Simulation summary

Task: estimate the r2SCAN+rVV10 result for the reaction SnCl4(g) + H* → SnCl3* + HCl(g) (exchange with a surface group; the two bonds swap partners) at a surface Ge atom on H-covered Ge(111) (1.25 nm² cell).
Answer: Sn-Ge distance at the transition state (a bond that the reaction forms) 3.10 Å, Cl-H distance at the transition state (a bond that the reaction forms) 1.79 Å, Sn-Cl distance at the transition state (a bond that the reaction breaks) 2.65 Å, Ge-H distance at the transition state (a bond that the reaction breaks) 1.78 Å and lower bound on the transition state's imaginary frequency 794 cm-1